DFT results

r2SCAN+rVV10 gives Mn1 O3 Pt1 (space group R3̄) a computed least direct gap of 1.19 eV.
PBE predicts that Cs2CuBSe3 (space group C2/c) has an energy of formation of -0.66 eV per atom.